First-principles data

trigonal Eu3Si6O9N4 in No. 143 was studied in Boltzmann equation in the hybrid HSE06 (remark: without scattering by spins, k-mesh untested), where its ratio of the lattice thermal conductivity in HSE06 at 300 K in the best direction to that in the worst equals 1.6, its lattice thermal conductivity in HSE06 at 300 K in the worst direction equals 1.45 W/(m K) and its mean lattice thermal conductivity at 300 K by the Boltzmann equation in HSE06 equals 2.04 W/(m K).
orthorhombic Cu3Se2S in No. 63 was studied in Boltzmann equation in the hybrid HSE06 (remark: without scattering by electrons; metallic, and in good metals electrons carry most of the heat; the lattice part leaves out scattering by electrons, so may be too high), where its ratio of the lattice thermal conductivity in HSE06 at 300 K in the best direction to that in the worst equals 2.87, its lattice thermal conductivity in HSE06 at 300 K in the worst direction equals 1.19 W/(m K) and its mean lattice thermal conductivity at 300 K by the Boltzmann equation in HSE06 equals 2.54 W/(m K).